H-covered Si(001)-2×1 with rebonded SB steps, reaction Si3H8(g) + H* → SiH3* + Si2H6(g) (exchange with a surface group; the molecule's Si atom gives one of its own H atoms to the leaving group, and takes the surface's) at a surface Si atom that is rebonded to a step, periodic surface cell, 4.73 nm² | transition-state theory on RPBE//r2SCAN+rVV10 (remark: not checked against measurements; a lower path may exist) | log10(rate/s⁻¹) per free site from the gas at 1 Torr, 400 °C: -14.3 | log10(rate/s⁻¹) per free site from the gas at 1 Torr, 600 °C: -10.7 | log10(rate/s⁻¹) per free site from the gas at 1 Torr, 800 °C: -8.4 | log10(rate/s⁻¹) per free site from the gas at 1 Torr, 1000 °C: -6.8
amorphous SiO2 with 4.1 OH per nm², etch step (*O)3Si(OH) + H3PO4(g) → (*O)2Si(OH)(OPO(OH)2) + *OH (H3PO4 breaking the Si-O back bond), at the Si that starts bonded to O at 1.59, O at 1.62, O at 1.64 and O at 1.65 Å, whose 1.65 Å bond breaks, 1.45 nm² cell | transition-state theory on HSE06-D3(BJ)//r2SCAN+rVV10 with a CCSD(T) cluster correction (remark: r2SCAN+rVV10 missed its lab check on barriers; a higher saddle may lie on the way; one patch of a glass that a learned potential made; one site of one small amorphous model; the surface is metastable, as it has a lower form) | log10(r/s⁻¹) for barrier crossing per vacant site from the gas at 1 Torr and 600 °C: 0.8 | log10 of the elementary-step rate constant in s⁻¹ from the adsorbed state at T = 25 °C: -7.4 | log10 of the elementary-step rate constant in s⁻¹ from the adsorbed state at T = 250 °C: 1.2 | log10 of the elementary-step rate constant in s⁻¹ from the adsorbed state at T = 600 °C: 5.8